Simulation summary

Crystal; Space group; System; Functional; Result
ZnHgO2; C2/c; (001) biaxial strain, ε = -4.5%; DFT-r2SCAN; maximum distance from Hg to its first-shell neighbors 2.011 angstrom
Mn3HgTe4; P1; -1.5% uniaxial strain along [010]; DFT-r2SCAN; "maximum distance from Hg to its first-shell neighbors 2.841 angstrom; mean transverse strain ε_trans 0.482 %"
Cd3Hg2S4Te; Imm2; -; DFT-r2SCAN; maximum distance from Hg to its first-shell neighbors 2.795 angstrom
HgCd3O4; Pmmm; -; DFT-r2SCAN; maximum distance from Hg to its first-shell neighbors 2.435 angstrom